Calculated properties

Task: estimate the r²SCAN result for MgNiIr (Imma).
Answer: total DOS at the Fermi energy calculated with SOC 0.64 per eV per atom and spin-orbit-corrected cohesive energy E_coh 4.50 eV atom⁻¹

Q: What does r2SCAN+rVV10 give for AuBrF2 (No. 12)?
A: The b-axis hole mass m_h,b is 4.2 m₀, the m_h* (2° from a) is 4.3 m₀ and the hole mass 2° off the ab-plane normal is 11 m₀.

Task: estimate the r2SCAN+U result for TmCuB5O10 (No. 72) (remark: 4f levels left out).
Answer: E_above_hull 20 meV/atom, density ρ 4.51 g cm⁻³ and net moment of the non-4f electrons 1 μB per formula unit

Task: estimate the r2SCAN+U result for La4Co3FeO12 (No. 2).
Answer: mean Bader effective charge Q_B of La 2.15 e, mean Bader effective charge Q_B of Co 1.59 e, mean Bader effective charge Q_B of Fe 1.91 e and mean Bader effective charge Q_B of O -1.27 e

Task: estimate the r2SCAN shifted to the HSE06 gap result for AuIrSe4 (No. 10).
Answer: theoretical excess of the optical onset over the energy gap 0.66 eV, E_onset (direct absorption, α = 10/μm) 1.49 eV, α_dir(589 nm) 30 per μm and photovoltaic efficiency limit of a 0.5 μm film from direct optical transitions 12.0 %

Task: estimate the r²SCAN result for Rh2Zn2Si (P4/mbm).
Answer: imaginary part of the dielectric constant due to interband transitions at 0.5 eV 20, imaginary part of the dielectric constant due to interband transitions at 0.75 eV 14, imaginary part of the dielectric constant due to interband transitions at 1 eV 10, imaginary part of the dielectric constant due to interband transitions at 1.25 eV 5.2, imaginary part of the dielectric constant due to interband transitions at 1.5 eV 5.1 and imaginary part of the dielectric constant due to interband transitions at 2 eV 13

Q: What does r²SCAN give for Ca3Ag2F8 (No. 10)?
A: The average atomic basin volume of silver from Bader analysis is 21.9 Å3, the average atomic basin volume of calcium from Bader analysis is 11.9 Å3 and the average atomic basin volume of fluorine from Bader analysis is 15.7 Å3.

Task: estimate the r²SCAN result for CrMn2GaC (No. 123).
Answer: 3d-projected electron count per Cr site in the occupied bands 5.2, mean energy of the filled chromium 3d states measured from the Fermi level -1.93 eV, 3d-projected electron count per Mn site in the occupied bands 5.5, mean energy of the filled manganese 3d states measured from the Fermi level -2.80 eV, 4s-projected electron count per Ga site in the occupied bands 1.3 and mean energy of the filled gallium 4s states measured from the Fermi level -7.20 eV

Task: estimate the r²SCAN result for Ta2V4Ge3C3 (No. 15).
Answer: shortest V–C distance 2.05 angstrom, shortest Ta–C distance 2.14 angstrom and shortest V–Ge distance 2.63 angstrom

Q: What does r²SCAN give for CaTi4(PO4)6 (No. 148)?
A: The 3d-projected electron count per Ti site in the occupied bands is 1.9, the titanium 3d band centre (filled states only, valence band top at zero) is -3.80 eV, the 3p-projected electron count per P site in the occupied bands is 1.0, the phosphorus 3p band centre (filled states only, valence band top at zero) is -5.08 eV, the 2p-projected electron count per O site in the occupied bands is 5.0 and the oxygen 2p band centre (filled states only, valence band top at zero) is -2.79 eV.

Task: estimate the r²SCAN result for VCoRuIr (No. 47).
Answer: cell volume per atom 12.8 Å³ per atom

Task: estimate the r²SCAN result for YbMnGe (No. 189).
Answer: 4s-projected electron count per Ge site in the occupied bands 1.3, mean energy of the filled germanium 4s states measured from the Fermi level -8.79 eV, 4p-projected electron count per Ge site in the occupied bands 3.3 and mean energy of the filled germanium 4p states measured from the Fermi level -2.50 eV

Task: estimate the r²SCAN result for LaIr2Ge (I41/amd).
Answer: CIELAB lightness L* 77, CIELAB a* -1, CIELAB b* (+ yellow, − blue) 1 and chroma C* 1

Q: What does r2SCAN+U give for SrMnP2O7 (No. 14)?
A: The electron effective mass is 0.59 m₀.

Task: estimate the r²SCAN result for WNi9In2 (No. 123).
Answer: unscreened free-electron (Drude) plasma energy 2.20 eV, smallest principal Drude plasma energy ħω_p 1.53 eV, lowest bulk plasmon energy 14.32 eV, quasi-static Q_LSPR (−ε_1/ε_2) at 633 nm 0.32, absorptance averaged over the solar spectrum in the opaque limit 35 % and visible light transmittance of a 10 nm film 18 %

Q: What does r²SCAN give for Ag2MgSiSe3S (No. 8)?
A: The rigidity modulus is 15.7 GPa, the Young modulus is 43.1 GPa, the Poisson's coefficient ν is 0.37, the density ρ is 4.60 g cm⁻³, the bulk modulus is 55.6 GPa and the universal anisotropic index is 0.50.